Calculated properties

| formula | space group | method | mean plasma frequency [eV] |
|---|---|---|---|
| tetragonal AgHfNi | I4mm | r2SCAN, from the Fermi surface | 4.20 |
| hexagonal Hf2InN | P63/mmc | r2SCAN, from the Fermi surface | 4.07 |